DFT results

compound & space group & functional & remark & energy of mixing from SrCaF4 and SrMgF4 in the P4/mmm structure [meV/atom] \\
\hline
MgCaSr₂F₈ & I4/mmm & PBE & doubtful: the cell and its end members may not have kept one structure & 3.598 \\